Calculated properties

HSE06+SOC gives electrons in Al2CS [I-42d] a 300 K Seebeck coefficient when doped to 1e+18 carriers per cubic centimeter of -353 μV/K, a 300 K Seebeck coefficient when doped to 1e+19 carriers per cubic centimeter of -168 μV/K and a 300 K Seebeck coefficient when doped to 1e+20 carriers per cubic centimeter of -52 μV/K. r2SCAN+SOC gives holes in BaCaZnTe3 [Cmcm] a 300 K Seebeck coefficient when doped to 1e+18 carriers per cubic centimeter of 418 μV/K, a 300 K Seebeck coefficient when doped to 1e+19 carriers per cubic centimeter of 234 μV/K, a 300 K Seebeck coefficient when doped to 1e+20 carriers per cubic centimeter of 112 μV/K and a 300 K Seebeck coefficient when doped to 1e+21 carriers per cubic centimeter of 31 μV/K. r2SCAN+SOC predicts that electrons in epsilon-VO(PO4) [Cc] has a 300 K Seebeck coefficient when doped to 1e+18 carriers per cubic centimeter of -647 μV/K, a 300 K Seebeck coefficient when doped to 1e+19 carriers per cubic centimeter of -450 μV/K, a 300 K Seebeck coefficient when doped to 1e+20 carriers per cubic centimeter of -264 μV/K and a 300 K Seebeck coefficient when doped to 1e+21 carriers per cubic centimeter of -137 μV/K. r2SCAN+SOC predicts that conduction-band electrons in BaZn₂O₃ (barium zinc oxide) [Immm, No. 71] has a 300 K Seebeck coefficient when doped to 1e+18 carriers per cubic centimeter of -350 μV/K, a 300 K Seebeck coefficient when doped to 1e+19 carriers per cubic centimeter of -166 μV/K and a 300 K Seebeck coefficient when doped to 1e+20 carriers per cubic centimeter of -47 μV/K.